DFT results

With RPBE//r2SCAN+rVV10, we obtain for the reaction N-H* + N-AlCl2* → (N)2AlCl* + HCl (later ligand exchange; following N-H* + AlCl3 → N-AlCl2* + HCl; the grafted Al is bonded to one N and two NH2 of the surface) on AlN(10-10), with one NH2 on each top Al and one H on each top N (0.93 nm² cell) (remark: not checked against measurements; may be largely strain; other bonds change too) a ΔE_rxn (separated products) of 2.25 eV, a reaction energy to the adsorbed products, before desorption of 1.35 eV and a product desorption energy of 0.90 eV.

With r2SCAN+rVV10, we obtain for O2(ads) on a-SiO2, OH site density 4.1 /nm² (non-dissociative adsorption, θ = 0.69 nm⁻²) (remark: one small patch, and a learned potential made the glass; the surface is metastable, as it has a lower form) a net Bader charge of the adsorbate of -0.01 e, a vacuum level shift upon adsorption of 0.00 eV and an absolute Hirshfeld spin moment of the adsorbate of 1.98 μB.